{"compound": "cubic Cd₃ZnS₄ (cadmium zinc sulfide)", "space_group": "#215", "method": "r2SCAN meta-GGA", "volume [Å³ per atom]": 23.7}